DFT results

Task: estimate the r2SCAN result for a Zn atom (bonded to 4 O; 3.86 Å from the defect) at an O vacancy holding one H (charge +1; as H on metal; the missing O was bonded to 2 Ga and 2 Zn; nearest metals Zn at 1.6 Å, Zn at 2.2 Å, Ga at 2.3 Å, Ga at 2.6 Å and Ga at 3.5 Å) in a-InGaZnO₄ (cooling rate 3 K/ps) (remark: such values missed their lab check; a learned potential made the glass).
Answer: ⁶⁷Zn quadrupolar coupling constant C_Q 28.4 MHz and asymmetry parameter of the nuclear quadrupole interaction 0.63